DFT results

ωB97M-V/C-PCM//B3LYP-D4 run on oxidation of the Si–Si bond in the silicon cluster model SiHF2-SiH3 by HO2⁻ in aqueous solution, 3 further explicit waters, etchant at 1 mol/L, multistep oxidation (remark: this method missed its lab check) finished: Gibbs energy change ΔG for forming the prereaction complex from the separated reactants at 25 °C = 14.9 kJ mol⁻¹, Gibbs energy change from the separated reactants to the first intermediate (adduct) at 25 °C = -1.2 kJ mol⁻¹, Gibbs energy of the second transition state relative to the separated reactants (Si-O forms and Si-O breaks, 25 °C) = 14.5 kJ/mol, Gibbs energy of the second intermediate relative to the separated reactants (with the bond whole, 25 °C) = -5.3 kJ/mol, G(INT3, adduct) − G(separated reactants) at 25 °C = -58.5 kJ mol⁻¹, Gibbs energy of the fourth transition state relative to the separated reactants (Si-O forms, Si-Si breaks and O-O breaks, 25 °C) = -18.7 kJ/mol
rev-vdW-DF2 run on the reaction cyclo[C(CHCH)CHCHCHCHCH]* → cyclo[C(CCH)CHCHCHCHCH]* + H* on Mo(110) finished: C-H separation at the saddle point for the dissociating bond = 1.48 angstrom, imaginary frequency of the transition state (magnitude, rigid slab) = 821 cm-1, net atomic Bader charges summed over the adsorbate in the transition state = -1.94 e, change in forward activation energy on including zero-point energy = -0.14 eV
r2SCAN+rVV10 run on organosilica glass (SiCOH) with equimolar CH3 and Si (model composition Si22C22O33H66), reaction Si-O + NH3 → Si-NH2 + H-O of one molecule with one Si-O bond, at one 1.65 Å bond picked for a low transition state and for a low product, with the attacked Si bonded to 3 O and 1 C, and the leaving O to 2 Si at an angle of 128° to the bond, before the molecule comes (remark: the glass is a bond-switching model) finished: Bader charge on Si at the site of attack = 3.14 e, q_Bader(leaving O) = -1.64 e
optB88-vdW//rev-vdW-DF2 run on the reaction CH3OH* → CH2OH* + H* on Ir(111) precovered with 3.9 F per nm², 1.03 nm² cell (remark: not checked against measurements) finished: reaction energy relative to isolated adsorbed species, without coadsorbate interactions = 0.04 eV
HSE06 (partly with r2SCAN force constants) + T-matrix and Boltzmann transport run on wurtzite BeO in P63mc, F on O's site, charge +1, no free-carrier scattering, averaged over directions (remark: the same calculation in r2SCAN missed its lab check on dopants that give free carriers; the defect's scattering is probably a little low) finished: k_L (300 K, defect conc. 1e17 cm⁻³) = 382 W/mK, phonon heat conductivity for 1 × 10¹⁸ defects per cubic centimetre at 300 K = 380 W/mK, κ_L at 300 K with 1 × 10¹⁹ defects/cm³ = 360 W/mK, phonon thermal conductivity at 300 K and a defect density of 1 × 10²⁰ cm⁻³ = 253 W/mK, lattice thermal conductivity at 300 K for a defect concentration of 1 × 10²¹ cm⁻³ = 108 W/mK
LAK on r2SCAN geometries run on Fd-3m germanium host with antimony impurities at 3.12% occupancy of the Ge site (1.4×10²¹ cm⁻³), periodic array of neutral dopants, at the undoped r2SCAN lattice, no spin-orbit coupling, conduction band edge taken at L (remark: not checked against measurements) finished: ΔE_V on doping (host-core aligned) = -0.092 eV, Bloch spectral weight of the VB edge = 99 %, proportion of the VBM wavefunction residing on Sb = 4.5 %, CBM shift upon doping, with host-core alignment = -0.095 eV, spectral weight P_Km(k) of the conduction band edge state = 99 %, proportion of the CBM wavefunction residing on Sb = 4.5 %
scalar-relativistic MP2 run on N + Rh system (two neutral atoms in free space), lowest electronic state found, relative to the separate atoms (remark: not checked against measurements) finished: pair interaction energy at an interatomic distance of 0.15 Å = 10328.0 eV, pair interaction energy at an interatomic distance of 0.2 Å = 6071.2 eV, pair interaction energy at an interatomic distance of 0.25 Å = 3807.2 eV, pair interaction energy at an interatomic distance of 0.3 Å = 2484.0 eV, pair interaction energy at an interatomic distance of 0.35 Å = 1686.4 eV, pair interaction energy at an interatomic distance of 0.4 Å = 1189.2 eV
DFT-r2SCAN run on 4H-silicon carbide in P63mc, interstitial Au atom, in its lowest form at each charge (remark: not checked against measurements) finished: charge-state transition level (+/-) referenced to the VBM = 1.81 eV, pressure coefficient of the (+1/-1) charge transition level with respect to the valence band edge = 10 meV/GPa, pressure dependence of the (+1/-1) level depth below E_C, d(E_C − E_T)/dP = -8 meV/GPa